Calculated properties

We ran PBEsol on a neutral Sc vacancy defect in L21 ScNi2Ga (32-atom supercell, elemental reference states) and found that its ΔEf is 3.09 eV. We ran HSE06 on a neutral C vacancy defect (next to 6 Nb) in Ti2WNb2C5 (R3m) (40-atom supercell, elemental reference states) (remark: doubtful: it includes the strain energy of another functional's geometry) and found that its ΔEf is 0.17 eV. We ran r2SCAN on a neutral B vacancy in RaB2PbO6 (R-3) (30-atom cell, from the pure elements) and found that its ΔEf is 10.43 eV. We ran r2SCAN on a neutral Hg vacancy defect (site 3 of 3) in CdHg6ZnSe8 (P-42m) (32-atom supercell, elemental reference states) and found that its ΔEf is 2.21 eV. We ran r2SCAN+rVV10 on a neutral Li-on-Ti antisite defect in 3R-LiTiS2 (52-atom supercell, elemental reference states) and found that its ΔEf is 0.67 eV. We ran PET-MAD-S 1.6 (machine-learned potential) on a neutral Si vacancy defect (3-fold site) in YAlSi2 (P-3m1) (32-atom supercell, elemental reference states) and found that its ΔEf is -0.13 eV. When a neutral Sb vacancy defect (next to 1 Al, 1 Ga and 2 In) in In3GaAl2Sb6 (P2) (24-atom supercell, elemental reference states) is calculated with r2SCAN, the ΔEf is 2.71 eV. When a neutral Pt-on-W antisite defect in WPt5 (R32) (Pt-rich case, periodic cell with 24 atoms) is calculated with SCAN (remark: doubtful: it includes the strain energy of another functional's geometry), the ΔEf is -0.10 eV. When a neutral S-on-Rh antisite defect in Rh3Bi2S2 (I213) (28-atom supercell, elemental reference states) is calculated with r2SCAN, the ΔEf is 1.89 eV. We ran r2SCAN on a neutral Ir vacancy in Sc5Ir3 (P63/mcm) (32-atom cell, Sc-rich) and found that its ΔEf is 0.05 eV. When a neutral Sr-on-Mg antisite defect (site 1 of 3) in SrMg6Al2 (P4/mmm) (72-atom supercell, elemental reference states) is calculated with AM05 (remark: doubtful: it includes the strain energy of another functional's geometry), the ΔEf is 0.65 eV. When neutral interstitial Cl in Fr2MoOCl5 (I4mm) (36-atom supercell, elemental reference states) is calculated with SOGGA (remark: doubtful: it includes the strain energy of another functional's geometry), the ΔEf is 0.75 eV. We ran r2SCAN on a neutral Ga-on-Sb antisite defect (site 3 of 5) in In3GaAlSb5 (Imm2) (30-atom supercell, elemental reference states) and found that its ΔEf is 1.52 eV. When a neutral Hf vacancy defect (site 3 of 3) in Hf5TiN6 (P2/m) (24-atom supercell, elemental reference states) is calculated with PET-MAD-S 1.6 (machine-learned potential), the ΔEf is 2.20 eV. We ran r2SCAN on neutral interstitial Ga in ordered Ga0.75Al0.25Sb (P-4m2) (32-atom supercell, elemental reference states) and found that its ΔEf is 2.13 eV. We ran r2SCAN+D3(BJ)-ATM on a neutral Pd vacancy (4-fold site) in Y2Pd3RhGe4 (P-4m2) (40-atom cell, from the pure elements) and found that its ΔEf is 1.94 eV. We ran SG4 on a neutral Au-on-Zn antisite in Y2AuZn (Fm-3m) (32-atom cell, from the pure elements) (remark: doubtful: it includes the strain energy of another functional's geometry) and found that its ΔEf is -0.99 eV. We ran HSE06 on a neutral Ac vacancy in K2AcLaS4 (P2/m) (32-atom cell, from the pure elements) (remark: doubtful: it includes the strain energy of another functional's geometry) and found that its ΔEf is 11.16 eV. We ran PET-OMat-S (machine-learned potential) on a neutral Cr vacancy defect in CrMnFeGa (F-43m) (32-atom supercell, elemental reference states) and found that its ΔEf is 2.10 eV. When a neutral Zn vacancy defect (site 1 of 2) in Zr4Zn3Al (P4/mmm) (32-atom supercell, elemental reference states) is calculated with optB88-vdW (remark: doubtful: it includes the strain energy of another functional's geometry), the ΔEf is 1.77 eV. We ran r2SCAN+D3(BJ) on a neutral Sn-on-Si antisite defect (site 1 of 3) in Sn4Si3Ge5 (P3m1) (36-atom supercell, elemental reference states) (remark: doubtful: it includes the strain energy of another functional's geometry) and found that its ΔEf is 0.11 eV. When a neutral Ca-on-Pd antisite defect in Ca2PdIn (P4/mmm) (32-atom supercell, elemental reference states) is calculated with vdW-DF3-opt2 (remark: doubtful: it includes the strain energy of another functional's geometry), the ΔEf is 1.90 eV. We ran r2SCAN+D4 on neutral interstitial Li in AgCd3PS6 (Cc) (44-atom supercell, elemental reference states) and found that its ΔEf is -0.53 eV. We ran HSE06 on a neutral Al vacancy defect (site 1 of 3) in Ba2Al4Si3Ge (P-4m2) (30-atom supercell, elemental reference states) (remark: doubtful: it includes the strain energy of another functional's geometry) and found that its ΔEf is -0.12 eV. We ran HSE06 on a neutral Ni vacancy defect (site 2 of 3) in YHf2Ni9 (C2/m) (36-atom supercell, elemental reference states) (remark: doubtful: it includes the strain energy of another functional's geometry) and found that its ΔEf is 0.81 eV. We ran r2SCAN+rVV10 on neutral interstitial Nb in ordered Ta0.5Nb0.5P (Pc) (32-atom supercell, elemental reference states) (remark: doubtful: it includes the strain energy of another functional's geometry) and found that its ΔEf is 7.01 eV. We ran PBEsol on a neutral As-on-In antisite defect in ordered In0.25Al0.75As (I212121) (32-atom supercell, elemental reference states) and found that its ΔEf is 1.64 eV. We ran SG4 on a neutral Hf vacancy defect (site 1 of 4) in Hf4SSe3Te4 (Pm) (24-atom supercell, elemental reference states) (remark: doubtful: it includes the strain energy of another functional's geometry) and found that its ΔEf is 4.44 eV. We ran LDA on a neutral C interstitial in Y6GaAs2Se3 (C2/m) (36-atom cell, from the pure elements) (remark: doubtful: it includes the strain energy of another functional's geometry) and found that its ΔEf is 1.23 eV. We ran HSE06 on a neutral Ta vacancy defect (9-fold site) in Ta3Cu2 (I4/mmm) (Cu-rich case, periodic cell with 25 atoms) (remark: doubtful: it includes the strain energy of another functional's geometry) and found that its ΔEf is 2.90 eV. When a neutral Mo-on-W antisite in W2MoReS8 (Imm2) (24-atom cell, from the pure elements) is calculated with rVV10, the ΔEf is -0.24 eV. We ran MACE-MPA-0 (machine-learned potential) on a neutral Pt vacancy defect (next to 3 Ga, 4 Pt and 4 Y) in Y2Pt3PdGa2 (P3m1) (32-atom supercell, elemental reference states) and found that its ΔEf is 1.78 eV.